Computed values

HfCp2Cl2 adsorbed on bare Mo(110), adsorbed without dissociation, 0.89/nm²
functional: vdW-DF2
remark: the same calculation in r2SCAN+rVV10 missed its lab check; at best metastable, as a reacted form is lower in r2SCAN+rVV10
E$_{ad}$ (negative values indicate attraction to the surface): -0.98 eV

cyclo[C(CHCH3)CHCHCHCH] adsorbed on Ru(0001)
functional: RPBE//rev-vdW-DF2
remark: the same calculation in rev-vdW-DF2 missed its lab check
adsorption energy, with more negative values meaning stronger binding: -1.74 eV
formation energy referenced to gas-phase CH$_4$ and H$_2$: 7.29 eV

CH$_2$ on clean anatase TiO$_2$(101), adsorbed without dissociation, 0.86/nm²
functional: rev-vdW-DF2//r2SCAN+rVV10
remark: not checked against measurements
E$_{ad}$ (negative values indicate attraction to the surface): -3.15 eV

atomic H adsorbed on amorphous SiO2 with 4.1 Si-CH3 per nm², surface coverage 0.69 /nm²
functional: r2SCAN+rVV10
remark: not checked against measurements; one small patch, and a learned potential made the glass; at best metastable, as a reacted form is lower in r2SCAN+rVV10
E$_{ad}$ (negative values indicate attraction to the surface): -0.09 eV
adsorption energy referenced to half a gas-phase H$_2$ molecule: 2.24 eV

SiMe3(NHSiMe3) adsorbed on bare α-MoO3(010), adsorbed without dissociation, 0.77/nm²
functional: rev-vdW-DF2//r2SCAN+rVV10
remark: not checked against measurements; the gap nearly closes, so it's sensitive to the cell and method
E$_{ad}$ (negative values indicate attraction to the surface): -0.49 eV

CH$_3$CH$_2$I_ads on iridium (111)
functional: RPBE//rev-vdW-DF2
remark: the same calculation in rev-vdW-DF2 missed its lab check
adsorption energy, with more negative values meaning stronger binding: -0.15 eV
formation energy relative to CH$_4$(g), HI(g) and H$_2$(g): 1.31 eV

CH$_4$/hexagonal La$_2$O$_3$(0001) (clean), adsorbed without dissociation, 0.83/nm²
functional: rev-vdW-DF2//r2SCAN+rVV10
E$_{ad}$ (negative values indicate attraction to the surface): -0.16 eV

pyrrole adsorbed on bare Ge(100), with buckled dimers (p(2×2)), adsorbed without dissociation, 0.78/nm²
functional: ωB97M-V//r2SCAN+rVV10
remark: the same calculation in r2SCAN+rVV10 missed its lab check
E$_{ad}$ (negative values indicate attraction to the surface): -1.11 eV

BH$_2$OC(CH$_3$)(CHC(CH$_3$)(O)) on Ni(111)
functional: RPBE//rev-vdW-DF2
remark: the same calculation in rev-vdW-DF2 missed its lab check
adsorption energy, with more negative values meaning stronger binding: 0.74 eV
formation energy (gas-phase reference states: BH$_3$, H$_2$O, CH$_4$, H$_2$): 5.38 eV

HN(CH$_3$)$_2$ on the Si-terminated (10$\bar{1}$2) surface of TaSi$_2$
functional: r2SCAN+rVV10//rev-vdW-DF2
remark: the same calculation in rev-vdW-DF2 missed its lab check
adsorption energy, with more negative values meaning stronger binding: -1.30 eV
formation energy relative to CH$_4$(g), NH$_3$(g) and H$_2$(g): 0.81 eV

SiH$_4$ on am-Al$_2$O$_3$ with a surface OH concentration of 7.2×10¹⁴ cm⁻², adsorbed without dissociation, 0.90/nm²
functional: RPA@PBEsol//r2SCAN+rVV10
remark: not checked against measurements; one small patch, and a learned potential made the glass; the surface is metastable, as it has a lower form; a bond of the surface opens
E$_{ad}$ (negative values indicate attraction to the surface): -0.30 eV

SiMe4 adsorbed on hydroxylated monoclinic HfO2(-111), with 2.3 terminal OH, 2.3 bridging OH and 2.3 H2O per nm², adsorbed without dissociation, 0.76/nm²
functional: r2SCAN+rVV10
remark: not checked against measurements
E$_{ad}$ (negative values indicate attraction to the surface): -0.55 eV